DFT results

1. ordered CdTe0.25S0.75 (R3m, #160): DFT (r2SCAN) density 5.06 g/cm³, energy above competing phases 40 meV/atom, cohesive energy 2.64 eV/atom
2. InBr(110) [Cmcm] contacted by Rh(110) [Fm-3m]: r2SCAN+rVV10 with HSE06 band edges (remark: this method failed a lab check: a barrier's change between two metals on one substrate) electron barrier 0.793 eV, hole barrier 0.513 eV
3. MgAg(110) [Pm-3m]/NbRh3(110) [Pm-3m] stack: r2SCAN+rVV10 work of separation 3.24 J/m², shortest distance across 2.59 Å, contact potential -0.243 eV
4. Mg(0001) [P6_3/mmc]/PdCoO2(01-12) [R-3m] stack: r2SCAN+rVV10 work of separation 2.53 J/m², shortest distance across 1.99 Å, contact potential -1.24 eV